Calculated properties

With HSE06, we obtain for Ca4Zn2Cd2AsP3 in Pm a Ca₂ZnCdP₂–Ca₂ZnCdAs₂ mixing energy (P2/m endmembers as reference) of 0.483 meV per atom.